Relaxed structures from a DFT study of interstitial Ir in Si3N4 (P63/m)

They can include metastable forms, forms that only their symmetry keeps from distorting, and reference structures, such as a clean host or a free molecule. Many lattices were held, and may come from another functional. Learned potentials proposed many of the starting structures, and made any amorphous part.

A supercell with the defect (1 Ir, 96 N and 72 Si atoms, net moment 1 μB), relaxed in HSE06:
169
Lattice="0 -13.173 0 11.4082 -6.5865 0 -3.8027 6.5865 11.6245" pbc="T T T"
N 8.618 -15.343 0.726
Si 5.397 -14.691 0.728
Si 10.024 -14.329 0.728
N 5.218 -12.966 0.726
N 1.373 -11.209 0.723
N 8.977 -11.212 0.727
Si -0.213 -10.506 0.717
Si 7.396 -10.505 0.73
N -0.011 -8.789 0.73
N 4.826 -8.754 0.731
N 7.613 -8.794 0.74
Si 1.579 -8.122 0.741
Si 9.201 -8.111 0.726
Si 6.243 -7.747 0.741
N 1.393 -6.394 0.749
N 9.021 -6.386 0.727
N 5.178 -4.608 0.74
N 1.016 -2.171 0.726
N 3.805 -2.184 0.738
Si 2.42 -1.15 0.724
Si 3.595 -3.894 0.753
N 10.388 -17.587 2.167
Si 7.816 -15.847 2.18
N 6.231 -15.143 2.18
N 2.394 -13.376 2.178
N 9.997 -13.377 2.178
Si 5.183 -12.018 2.18
Si 2.212 -11.652 2.175
Si 9.817 -11.652 2.18
N 3.804 -10.975 2.176
N 6.586 -11 2.182
Si 4.016 -9.259 2.184
N 2.429 -8.559 2.188
N 10.036 -8.559 2.18
N 6.201 -6.791 2.189
Si 1.381 -5.432 2.195
Si 8.987 -5.435 2.175
Si 6.016 -5.065 2.191
N 0.002 -4.39 2.182
N 2.785 -4.412 2.197
N 7.607 -4.391 2.183
Si 0.213 -2.673 2.18
N 8.624 -15.344 3.63
Si 5.393 -14.693 3.631
Si 10.028 -14.324 3.63
N 5.208 -12.968 3.631
N 1.375 -11.2 3.625
N 8.98 -11.197 3.63
Si -0.21 -10.493 3.611
Si 7.393 -10.497 3.633
N 0.002 -8.778 3.621
N 4.825 -8.762 3.636
N 7.605 -8.782 3.635
Si 1.593 -8.105 3.638
Si 9.197 -8.108 3.63
Si 6.227 -7.74 3.64
N 1.41 -6.38 3.645
N 9.016 -6.383 3.629
N 5.179 -4.615 3.643
Si 3.594 -3.91 3.646
N 1.02 -2.172 3.633
N 3.802 -2.195 3.634
Si 2.423 -1.152 3.63
Si 5.18 -12.02 5.084
Si 2.202 -11.651 5.081
N 3.797 -10.978 5.086
N 6.583 -10.998 5.084
Si 4.015 -9.262 5.087
N 2.434 -8.553 5.087
N -1.41 -6.783 5.078
N 6.199 -6.79 5.092
Si 1.382 -5.426 5.093
Si 8.993 -5.428 5.076
Si -1.592 -5.06 5.082
Si 6.018 -5.064 5.094
N 0.001 -4.386 5.089
N 2.784 -4.407 5.094
N 7.61 -4.388 5.092
Si 0.211 -2.67 5.085
Si 7.816 -2.668 5.082
N -1.376 -1.973 5.082
N 6.227 -1.974 5.081
N 2.393 -0.203 5.083
N -1.021 2.188 5.054
N 8.609 -15.32 6.529
N 5.215 -12.971 6.535
N 1.353 -11.201 6.534
N 8.979 -11.204 6.536
Si -0.225 -10.453 6.497
Si 7.393 -10.5 6.536
N 4.819 -8.758 6.54
N 7.6 -8.783 6.534
N 0.009 -8.748 6.504
Si 1.599 -8.094 6.537
Si 9.191 -8.113 6.532
Si -1.386 -7.728 6.532
Si 6.223 -7.742 6.541
N 1.422 -6.371 6.545
N 9.035 -6.382 6.531
N 5.175 -4.623 6.545
Si 3.593 -3.913 6.545
N 1.017 -2.165 6.54
N 3.807 -2.2 6.535
Si 5.399 -1.524 6.538
Si 2.432 -1.158 6.532
N -1.14 2.366 7.898
Si 5.184 -12.023 7.988
N 3.805 -10.976 7.982
N 6.586 -11.002 7.987
Si 4.011 -9.261 7.991
N 2.422 -8.564 7.992
N -1.405 -6.788 7.99
N 6.202 -6.796 7.997
Si 1.384 -5.43 7.998
Si -1.591 -5.063 7.989
Si 6.01 -5.071 7.997
N 0.004 -4.389 7.996
N 2.781 -4.404 7.999
N 7.598 -4.401 7.998
Si 0.206 -2.673 7.985
Si 7.826 -2.68 7.987
N -1.401 -2.019 7.979
N 6.232 -1.979 7.99
N 2.439 -0.205 7.98
Si -2.403 1.178 7.963
Si 2.22 1.513 7.966
Si 7.391 -10.509 9.441
N -0.002 -8.791 9.437
N 4.814 -8.763 9.446
N 7.596 -8.792 9.443
Si 1.584 -8.111 9.445
Si -1.379 -7.743 9.441
Si 6.219 -7.75 9.446
N 1.412 -6.384 9.447
N -2.429 -4.62 9.442
N 5.171 -4.625 9.448
Si 3.592 -3.911 9.449
N 3.802 -2.199 9.444
N 1 -2.14 9.448
Si -2.211 -1.564 9.447
Si 5.396 -1.525 9.441
N -2.365 0.192 9.446
N 5.217 0.202 9.44
N 1.396 1.941 9.447
Si -0.271 2.661 9.392
N -2.792 4.42 9.446
Si 2.436 -1.138 9.45
Ir -0.161 0.351 9.729
Si 5.179 -12.026 10.896
N 3.805 -10.977 10.908
N 6.584 -11.006 10.892
Si 4.01 -9.264 10.9
N 2.422 -8.564 10.897
N -1.402 -6.79 10.894
N 6.204 -6.796 10.896
Si 1.383 -5.433 10.899
Si -1.589 -5.064 10.895
Si 6.008 -5.072 10.899
N 0.006 -4.389 10.895
N 2.782 -4.408 10.9
N 7.598 -4.397 10.9
Si 0.206 -2.672 10.912
Si 7.816 -2.675 10.897
N -1.415 -2.044 10.919
N 6.228 -1.977 10.897
N 2.493 -0.21 10.921
Si -2.432 1.153 10.937
Si 2.217 1.506 10.922
N -1.07 2.251 10.937
